tetragonal Ir₂VNb (P4/mmm) was studied in r²SCAN, where its first-neighbor distance r(V–Ir) equals 2.61 angstrom and its shortest Nb–Nb distance equals 2.83 angstrom.

Within r²SCAN+rVV10 shifted to the HSE06 gap, rhombohedral PaOBr (R-3m) is found to have a refractive index for 589 nm light polarised normal to the c axis of 3.26 and a refractive index for 589 nm light polarised parallel to the c-axis of 1.78.

Within r²SCAN, tetragonal PtW₄Ta₅ (P4/mmm) is found to have a spectral width of the hyperbolic regime of 0.00 eV and an average interband ε₂ between 800 and 2500 nm of 58.

triclinic C₁₄H₁₃Cl₂NO₂S (P-1) was studied in r²SCAN+rVV10, where its calculated smallest valence-to-conduction band separation at the same k-point equals 3.73 eV.

Within r²SCAN, tetragonal PtCo₂Sc₃ (P4/mmm) is found to have a shear modulus G of 65.1 GPa, a Young's modulus E of 165 GPa, a transverse contraction ratio of 0.26, a ρ_calc of 7.60 g cm⁻³, a bulk modulus of 117 GPa and a universal anisotropy index (5G_V/GR + KV/KR − 6) of 0.01.

orthorhombic SrBaSi₂ (Pmc2₁) was studied in r²SCAN, where its mean Bader basin volume V_Bader of Ba equals 30.0 Å^3, its mean Bader basin volume V_Bader of Sr equals 22.4 Å^3 and its mean Bader basin volume V_Bader of Si equals 33.0 Å^3.

tetragonal AlPd₄Mg₃ (I4/mmm) was studied in r²SCAN, where its calculated energy gap equals 0.00 eV.

Within r²SCAN+rVV10, monoclinic C₃H₂N₂O₃ (P2₁/c) is found to have a mean Bader basin volume V_Bader of C of 4.5 Å^3, a mean Bader basin volume V_Bader of H of 2.4 Å^3, a mean Bader basin volume V_Bader of O of 17.7 Å^3 and a mean Bader basin volume V_Bader of N of 14.2 Å^3.